Ca15CuO16 (space group C2/m) / r2SCAN0 (remark: the magnetic order is undecided) / magnetic moment: 0.0 μB per atom
NaAcN2H2 (space group C2/m) / PBE0 / magnetic moment: 0.0 μB per atom
Pd2S (space group P-3m1) / r2SCAN / magnetic moment: 0.0 μB per atom
WTaCN (space group No. 25) / r2SCAN / magnetic moment: 0.0 μB per atom
Zr3KN4 (space group No. 166) / r2SCAN+rVV10 / magnetic moment: 0.0 μB per atom
P (space group No. 11) / HSE06 / magnetic moment: 0.0 μB per atom
Ga2BiAsO6 (space group No. 146) / r2SCAN / magnetic moment: 0.0 μB per atom
SiO2 (space group No. 10) / r2SCAN+rVV10 / magnetic moment: 0.0 μB per atom